Calculated properties

Calculations on a loss peak (mostly the antisymmetric Si-O stretch of O bonded to two Si) in the infrared difference spectrum (after less before, reacting groups only, field normal to the surface, 20 cm-1 line width) of the step O-SiMe3* + AlCl3 → O-AlCl2* + SiMe3Cl (earlier: SiMe3(NMe2) binds at O-H and loses NMe2 as HNMe2) on alpha-cristobalite SiO2 (101) surface carrying 4.9 × 10¹⁴ single silanols/cm² (cell area 1.6 nm²) with r2SCAN+rVV10 (remark: not checked against measurements; the product may have lower forms) yield an equivalent single-line IR intensity of the bleach (peak-height basis, per cell) of 410 km/mol.